Computed values

At the r2SCAN+rVV10 level, a single Cu adatom on bare C54-TiSi2(001) (remark: a lower site may have been missed; the adatom is metastable, as it's lower once it enters or rearranges the surface; the thin slab distorts; the surface is metastable, as it has a lower form) shows a distance to the nearest Si atom (at its lowest site) of 2.29 Å, a height above the clean surface's outermost atom (at its lowest site) of 0.43 Å, a Bader charge (at its lowest site) of -0.27 e and a magnitude of its Hirshfeld spin moment (at its lowest site) of 0.00 μB. At the r2SCAN+rVV10 level, an isolated Os adatom on Cl-covered Si(111) (Cl bound 1:1 to the top-layer Si atoms) (remark: the adatom is metastable, as it's lower once it enters or rearranges the surface; it lies within the top layers, so is no ordinary adatom) shows a distance to the nearest Si atom (at its lowest site) of 2.35 Å, a height above the clean surface's outermost atom (at its lowest site) of -2.05 Å, a Bader charge (at its lowest site) of -1.38 e and a magnitude of its Hirshfeld spin moment (at its lowest site) of 0.00 μB.